the solution-phase reaction H<sub>2</sub>O<sub>2</sub> + Si(SiH<sub>3</sub>)<sub>3</sub>(SiH<sub>2</sub>OH) → H<sub>2</sub>O + Si(SiH<sub>3</sub>)<sub>3</sub>(OSiH<sub>2</sub>OH) (solvent: water) (1 molar in pure water, molecules treated as undissociated, explicit solvent omitted) was studied in PBE0-D3(BJ)/SMD//B3LYP-D4 (remark: checked against only a few measurements), where its Gibbs free energy of reaction at 25 °C equals -472.3 kJ mol⁻¹.